At the rev-vdW-DF2 level, the band of the Si-H stretch of SiH bonded to three Si (2 modes per cell) beside the reacting site before the step SiH2Cl2(g) → SiH2Cl* + Cl* (at two bonded surface atoms (bare Si and bare Si)) on otherwise H-terminated Si(110) (cell covering 1.3 square nanometres) (remark: not checked against measurements) shows an infrared intensity (per cell, field normal to the surface) of 17 km/mol.
According to r²SCAN+rVV10, the band of the bend of OH bonded to Si (one mode per cell) at the reacting site after the step O-SiMe3* + InMe3 → O-InMe2* + SiMe4 (earlier: SiMe3(NMe2) binds at O-H and loses NMe2 as HNMe2) on α-cristobalite SiO2(101) with 4.9 single silanols per nm² (1.6 nm² cell) (remark: not checked against measurements; the product may have lower forms) has an infrared intensity (per cell, field normal to the surface) of 36 km/mol.
According to GGA-PBEsol, the band of the N-H stretch of NH bonded to Hf and Si (one mode per cell) at the reacting site after the step N-H* + Hf(NMe2)4 → N-Hf(NMe2)3* + HNMe2 on a-Si₃N₄ with 4.3 NH₂ sites/nm² and 4.3 NH sites/nm² (cell covering 1.2 square nanometres) (remark: not checked against measurements; one small patch, and a learned potential made the glass; the product may have lower forms; rough, from few k-points) has an infrared intensity (per cell, summed over both in-plane directions) of 1.4 km/mol.
At the rev-vdW-DF2 level, the band of the rock of CH3 bonded to N (mixed with the antisymmetric N-C stretch of CH3 bonded to N; the 3rd highest in wavenumber of 3 such; 2 modes per cell) at the reacting site before the step NMe2* → MeN=CH2* + H* (earlier: NMe2 is adsorbed alone) on bare Ru(0001) (1.0 nm² cell) (remark: not checked against measurements) shows an infrared intensity (per cell, field normal to the surface) of 0.0 km/mol.
At the r²SCAN+rVV10 level, the band of the bend of OH bonded to two Al (the highest in wavenumber of 4 such; 4 modes per cell) at the reacting site after the step O-H* + MoF6 → O-MoF5* + HF on hydroxylated α-Al2O3(0001), with 15.3 bridging OH per nm² (1.4 nm² cell) (remark: not checked against measurements; the product may have lower forms) shows an infrared intensity (per cell, field normal to the surface) of 35 km/mol.
At the GGA-PBEsol level, the band of the rock of CH3 bonded to Mo and Si (the 2nd highest in wavenumber of 3 such; 2 modes per cell) at the reacting site after the step SiMe3(NMe2) → SiMe3* + NMe2* on pristine Mo(110) slab (cell covering 1.1 square nanometres) (remark: not checked against measurements; the product may have lower forms) shows an infrared intensity (per cell, field normal to the surface) of 0.4 km/mol.
According to rev-vdW-DF2, the band of the Hf-O stretch of OH bonded to Hf (2 modes per cell) on amorphous HfO₂ surface carrying 6.7 × 10¹⁴ OH/cm² (cell covering 1.2 square nanometres) (remark: not checked against measurements; one small patch, and a learned potential made the glass) has an infrared intensity (per cell, field normal to the surface) of 45 km/mol.
At the GGA-PBEsol level, the band of the symmetric N-C stretch of CH2 bonded to C and N (mixed with the C-C stretch of CH3 bonded to C; rock of CH3 bonded to C; the higher in wavenumber of 2 such; one mode per cell) at the reacting site before the step O-H* + O-SiH2(NEt2)* → (O)2SiH2* + HNEt2 (earlier: SiH2(NEt2)2 binds at O-H and loses NEt2 as HNEt2) on amorphous InGaZnO₄ surface carrying 6.9 × 10¹⁴ OH/cm² (cell covering 1.2 square nanometres) (remark: not checked against measurements; one small patch, and a learned potential made the glass) shows an infrared intensity (per cell, field normal to the surface) of 12 km/mol.
At the rev-vdW-DF2 level, the band of the rock of CH3 bonded to Si (mixed with the antisymmetric Si-C stretch of CH3 bonded to Si; the 3rd highest in wavenumber of 3 such; 3 modes per cell) at the reacting site after the step S-H* + SiMe3(NMe2) → S-SiMe3* + HNMe2 on Ge(100)-(2×1), with one SH and one H on each dimer, and every SH on the same side of the row (1.3 nm² cell) (remark: not checked against measurements; the product may have lower forms) shows an infrared intensity (per cell, field normal to the surface) of 0.6 km/mol.